Calculated properties

crystal	space group	case	method	remark	result
Sr2VN3	C2/c	-	HSE06	-	calculated largest spacing between adjacent energy levels near the Fermi level 2.580 eV; calculated E<sub>gap</sub> (HOMO-LUMO) 2.580 eV
KNa2P	Pmmn	-	PET-OMat-S (machine-learned potential)	-	Hill shear modulus 9.78 GPa; Young's modulus (Voigt–Reuss–Hill average) 24.27 GPa; Poisson's ratio (Hill) 0.241; polycrystalline P-wave velocity 4.134 km/s; isotropic aggregate V<sub>S</sub> 2.416 km/s; elastic-constant Debye temperature T<sub>D</sub> 260.4 K
Cs<sub>2</sub>PdH<sub>4</sub>	P4<sub>2</sub>/mnm, No. 136	neutral interstitial hydrogen, supercell of 28 atoms	r²SCAN	-	net spin magnetic moment per cell 1 μ_B; max. atomic spin moment m<sub>s</sub> 0.336 μ_B
CsHPtF<sub>6</sub>	C2, No. 5	neutral interstitial fluorine, relative to the pure elements, supercell of 36 atoms	r²SCAN+rVV10	doubtful: it includes the strain energy of another functional's geometry	formation enthalpy -1.1 eV
In3Al2N2P3	Imm2	(100) surface, 5.6 Å film	PBEsol	-	surface energy 1.0 J/m²
ZrTa<sub>3</sub>Pt<sub>2</sub>Ge<sub>4</sub>	Cm, No. 8	-	r²SCAN+SOC	doubtful: it includes the strain energy of another functional's geometry	E<sub>form</sub> -0.4 eV atom⁻¹
ordered Y<sub>2</sub>OsNiSi<sub>0.5</sub>Ge<sub>3.5</sub>	Cm, No. 8	-	PBEsol	-	atomic volume 18 Å^3/atom
Mg<sub>2</sub>YAu	Cmcm, No. 63	(010)-oriented surface, 15.2 Å slab	LDA	-	calculated bandgap 0.0 eV
YMnAu<sub>4</sub>	P4/mmm, No. 123	(110)-oriented surface, 5.0 Å slab	HSE06	-	electron work function 3.9 eV
HfTaVC2	R3m	(11-20) surface, 6.2 Å film	PBEsol	-	calculated bandgap 0.0 eV
D022 titanium trialuminide	-	magnesium-on-titanium substitution, doped with 11.1% magnesium	r²SCAN	-	near-Fermi-level density of states (DOS, window half-width ≈ 0.4 eV) 0.405 states/eV per atom
LaY<sub>5</sub>As<sub>6</sub>	C2/m, No. 12	(010)-oriented surface, 12.3 Å slab	r²SCAN	-	electron work function 3.9 eV